Simulation summary

UIrPt4 (space group F-43m) by DFT-r2SCAN -> density of states at the Fermi level 0.88 per eV per atom
ZrPdAs2 (space group P4/nmm) by DFT-r2SCAN -> ε_2^inter(3 eV) 15, ε_2^inter(5 eV) 8.5
K4Y3US8 (space group R-3m) by r2SCAN+rVV10 -> average K Bader charge 0.80 e, average Y Bader charge 2.03 e, average U Bader charge 1.94 e, average S Bader charge -1.40 e
Cs2GeB4S9 (space group C2) by r2SCAN+rVV10 -> effective mass of electrons 1.20 m_0
FeCo3 (space group P21/m) by DFT-r2SCAN -> E_f -0.07 eV/atom
La2Pd6Si (space group R-3m) by DFT-r2SCAN -> ε_2^inter(3 eV) 14, ε_2^inter(5 eV) 9.3
CsFeUN3 (space group P21/m) by r2SCAN shifted to the HSE06 gap -> n (λ = 589 nm, E at 52° to c) 2.15, index of refraction at 589 nm along a principal axis tilted 33° from a 2.19, refractive index for 589 nm light polarised at an angle of 13° to the b-axis 2.62
RbCu2SbBr6 (space group R-3) by r2SCAN+rVV10 -> hole effective mass m_h* in the (001) plane 12 m_0
C10H10MnN4O10 (space group P21/c) by DFT-HSE06 -> calculated minimum direct energy gap 3.41 eV
La3AsS2 (space group Immm) by r2SCAN+rVV10 -> avg. Bader vol. (La) 22.8 Å^3, avg. Bader vol. (As) 33.6 Å^3, avg. Bader vol. (S) 29.0 Å^3
Li2MnCl5 (space group Cm) by r2SCAN+U -> magnitude of the Mn quadrupole coupling constant 4.62 MHz, position of the highest-frequency peak in the manganese NQR spectrum 1.23 MHz
half-Heusler FeZrTe by DFT-r2SCAN -> Fe 3d orbital occupancy per atom 7.2, Fe 3d-band center vs. VBM (occupied states) -0.99 eV, Zr 4d orbital occupancy per atom 3.3, Zr 4d-band center vs. VBM (occupied states) -2.11 eV, Te 5s orbital occupancy per atom 1.6, Te 5s-band center vs. VBM (occupied states) -12.79 eV
Cs2ScV3F12 (space group R-3m) by r2SCAN+U -> avg. Bader vol. (Cs) 39.7 Å^3, avg. Bader vol. (Sc) 8.0 Å^3, avg. Bader vol. (V) 9.2 Å^3, avg. Bader vol. (F) 15.3 Å^3
Ca2RhO3 (space group Immm) by DFT-r2SCAN -> average Ca Bader charge 1.55 e, average Rh Bader charge 0.79 e, average O Bader charge -1.30 e
KBaCo2Br8 (space group P-1) by DFT-HSE06 -> calculated minimum direct energy gap 0.52 eV
NdPSe4 (space group P-1) by r2SCAN+rVV10 -> effective mass of electrons at an angle of 11° to [110] 0.62 m_0, effective mass of electrons at an angle of 17° to [1−10] 0.72 m_0, electron effective mass in a direction tilted 16 degrees from the c axis 2.3 m_0